compound	symmetry	system	functional	calculated band gap [eV]	experimental value
niobium gallium carbide MAX phase	P6_3/mmc	-	HISS+SOC	0.0	-
gupeiite (triiron silicide)	-	+2.4% uniaxial deformation along [001], cell otherwise fixed	hybrid DFT (HSE06)	0.0	unstrained Fe3Si (Fm-3m): band gap = 0 eV (metallic, no gap)
GdAlH6	R-3m	-	HSEsol	2.6	-
Cs3Na3P2	P3m1	-	PBE0	0.8	-
C6H8Br2N2Ni	P2/c	lattice fixed to that of C6H8Cl2N2Ni	rev-vdW-DF2	0.7	-
Ta3Cr3C2N4	P3m1	-	PBEsol+DMFT	0.0	-
C6H3Cl2NO2	P2_1/m	under 4 GPa	r2SCAN+D4	2.0	-
CaMg5As4	P-3m1	(0001) plane strained biaxially by +2%, remaining dimensions unchanged	HSEsol	1.5	-
SnSiAs2	I-42d	-	MS1	0.0	-
RuP4	C2221	-	hybrid DFT (HSE06)	1.5	RuP4 (r, CdP4 type, P21/c): band gap = 0.38 eV (powder, 300 to 500 K, thermal gap, twice the resistivity activation energy, resistivity vs temperature)
LaLuO3	Pnma	-	sX-LDA	6.3	optical gap = 5.6 eV (perovskite)
InGa2Al2P5	I-4m2	-3% isotropic strain within the (001) plane	r2SCAN+rVV10	1.5	-
Pt5Ni	P4/mmm	↑↓↑↓ spin stacking of (001) planes	hybrid DFT (HSE06)	0.0	-
WMo2TiSe8	P3m1	+1.2% uniaxial strain parallel to [11-20]	HSE06+D3(BJ)	0.0	-
BiTl2FeO6	P1	120° spiral magnetic order	HISS	2.1	-
Sr2HfPbSe6	P4mm	-	DFT-LDA	0.0	-